Calculated properties

| Compound | Space group | System | Theory | Remark | Result |
|---|---|---|---|---|---|
| CaCdC4N4S4 | C2 | - | DFT (r2SCAN) | - | Voigt–Reuss–Hill shear modulus 6.54 GPa; Hill Young's modulus E<sub>H</sub> 17.07 GPa; ν<sub>H</sub> 0.305; isotropic aggregate V<sub>P</sub> 3.158 km/s; shear sound speed (polycrystalline) 1.672 km/s; elastic Debye temperature θ<sub>D</sub> 206.7 K |
| Pd<sub>4</sub>Au<sub>2</sub>Ag | P1 | neutral silver vacancy (V<sub>Ag</sub>) (next to 2 Ag, 2 Au and 8 Pd), 28-atom cell, chemical potentials of the pure elements | DFT (r2SCAN) | - | formation enthalpy 1.47 eV |
| HfNi<sub>2</sub>Si<sub>2</sub> | I4/mmm | gallium substituting for nickel (Ga<sub>Ni</sub>), 1 out of 10 | DFT (r2SCAN) | - | substitution energy E<sub>sub</sub> 1.58 eV |
| NaLiMgTe<sub>2</sub> | Cm | - | mBJ | - | m<sub>h</sub>* (harmonic average over directions) 0.852 m_0 |
| TaHf<sub>2</sub>S<sub>4</sub>Se<sub>2</sub> | Cm | - | r2SCAN+D3(BJ) | - | electronic DOS in a window of about ±0.4 eV centered on the Fermi energy 0.440 states/eV per atom |
| HfMoFe<sub>4</sub> | F-43m | neutral antisite molybdenum on the hafnium sublattice (Mo<sub>Hf</sub>), 24-site supercell | PBEsol+DMFT | - | maximum dynamically screened moment of a d shell in the paramagnetic state 0.924 Bohr magnetons; highest instantaneous on-site magnetic moment of the d electrons 1.999 Bohr magnetons |
| Hf2ZrSiC4 | P3m1 | Al substituting for Si, 1 in 4 | optB86b-vdW | doubtful: it includes the strain energy of another functional's geometry | substitution energy E<sub>sub</sub> 0.22 eV |
| SnGeSi<sub>10</sub> | P3m1 | magnesium substituting for tin (Mg<sub>Sn</sub>), 1 out of 4 | hybrid DFT (HSE06) | - | calculated E<sub>gap</sub> (HOMO-LUMO) 0.000 eV |
| MnFePt<sub>6</sub>Ni | Fmm2 | - | hybrid DFT (HSE06) | doubtful: it includes the strain energy of another functional's geometry | formation enthalpy -0.46 eV/atom |
| MgPb<sub>4</sub>Se<sub>5</sub> | C2/m | gallium substituting for lead (Ga<sub>Pb</sub>) (site 1 of 2), 1 out of 12 | DFT (r2SCAN) | - | substitution energy E<sub>sub</sub> 1.09 eV |
| Sc3Zn4Si2 | P-62m | - | DFT-PBEsol | - | electronic DOS in a window of about ±0.4 eV centered on the Fermi energy 0.352 states/eV per atom; Voigt–Reuss–Hill shear modulus 77.96 GPa; Hill Young's modulus E<sub>H</sub> 187.4 GPa; C11 193.8 GPa; C12 49.77 GPa; C13 67.17 GPa |
| AlBN<sub>2</sub> | R3m | neutral antisite boron on the aluminum sublattice (B<sub>Al</sub>), 52-atom cell, chemical potentials of the pure elements | DFT (r2SCAN) | - | formation enthalpy 0.27 eV |
| Ga3AlAs3Sb | R3m | neutral Sb vacancy (next to 3 Al and 1 Ga), 48-atom cell, from the pure elements | GAM | doubtful: it includes the strain energy of another functional's geometry | formation enthalpy 1.55 eV |
| hexagonal MgB<sub>2</sub> | - | bismuth substituting for magnesium (Bi<sub>Mg</sub>), Bi doping level: 6.25% | DFT-PBEsol | - | electronic DOS in a window of about ±0.4 eV centered on the Fermi energy 0.220 states/eV per atom |
| Ru<sub>2</sub>RhCoAl<sub>4</sub> | R3m | - | hybrid DFT (HSE06) | - | electronic DOS in a window of about ±0.4 eV centered on the Fermi energy 0.222 states/eV per atom |
| Fe<sub>11</sub>Co<sub>5</sub> | P4/mmm | neutral iron vacancy (V<sub>Fe</sub>) (site 2 of 4), Fe-rich environment, 32 atoms per supercell | DFT (r2SCAN) | - | formation enthalpy 2.12 eV |
| SnGe<sub>2</sub>SiO<sub>8</sub> | P2/m | neutral oxygen vacancy (V<sub>O</sub>) (next to 2 Ge and 1 Sn), 48-site supercell | DFT (r2SCAN) | - | average outward movement of the atoms coordinating the defect site -0.207 Å; max. displacement of host atoms 0.795 Å |
| Cu<sub>2</sub>Ge | P4/nmm | - | DFT (r2SCAN) | - | formation enthalpy 0.08 eV/atom |
| Rb<sub>2</sub>Li<sub>2</sub>ZrTe<sub>4</sub> | C2 | neutral antisite lithium on the zirconium sublattice (Li<sub>Zr</sub>), 36-site supercell | DFT (r2SCAN) | - | net spin magnetisation per cell 1 Bohr magnetons; maximum local spin moment 0.164 Bohr magnetons |
| RuCu<sub>4</sub>Ni<sub>4</sub> | I4/mmm | - | DFT (r2SCAN) | - | V/N 11.4 Å³/atom |
| In<sub>4</sub>GaAsSb<sub>4</sub> | R3m | (11-20) surface plane, 9.0 Å thin film | hybrid DFT (HSE06) | - | E<sub>vac</sub> − E<sub>VBM</sub> 4.98 eV |
| MgRh<sub>2</sub>Si | Cmcm | neutral rhodium vacancy (V<sub>Rh</sub>), 24-site supercell | r2SCAN+SOC | - | electronic DOS in a window of about ±0.4 eV centered on the Fermi energy 0.469 states/eV per atom |
| VO<sub>2</sub>(R) | - | - | hybrid DFT (HSE06) | doubtful: the average over energy may be far from the value at the Fermi level itself, and can even change the other way | electronic DOS in a window of about ±0.4 eV centered on the Fermi energy 0.029 states/eV per atom |
| Zn6STe5 | Pm | Cu substituting for Zn (site 5 of 6), 1 in 12 | DFT-PBEsol | - | substitution energy E<sub>sub</sub> 0.97 eV |
| TaNbNi | Fmmm | - | DFT (r2SCAN) | - | electronic DOS in a window of about ±0.4 eV centered on the Fermi energy 0.914 states/eV per atom |
| RhAl<sub>3</sub>S<sub>6</sub> | R-3 | - | HISS | - | calculated minimum vertical band gap 2.784 eV; m<sub>h</sub>* (harmonic average over directions) 0.581 m_0 |
| Pt<sub>2</sub>Ag | P3 | - | DFT-PBEsol | - | electronic DOS in a window of about ±0.4 eV centered on the Fermi energy 0.856 states/eV per atom |
| Pd<sub>9</sub>CuBi<sub>2</sub> | P4/mmm | - | optB88-vdW | - | electronic DOS in a window of about ±0.4 eV centered on the Fermi energy 0.673 states/eV per atom |
| Mg<sub>8</sub>La | I4/mmm | (110) surface plane, 20.3 Å thin film | DFT (r2SCAN) | - | surface energy per unit area 0.81 J m⁻² |
| Hf4TiVN4 | Cm | - | SCAN | doubtful: it includes the strain energy of another functional's geometry | energy of mixing ΔE<sub>mix</sub> (reference states: Hf<sub>2</sub>TiN<sub>2</sub> and Hf<sub>2</sub>VN<sub>2</sub>, both in space group C2/m) 10.46 meV per atom |
| HfZrCu3 | Cmcm | - | DFT-PBEsol | without LO-TO splitting | highest Γ-point phonon frequency 254 cm-1 |
| W<sub>2</sub>IrRh | I4/mmm | (100) surface plane, 9.7 Å thin film | rMS-RPBEl | - | electronic DOS in a window of about ±0.2 eV centered on the Fermi energy 0.767 states/eV per atom |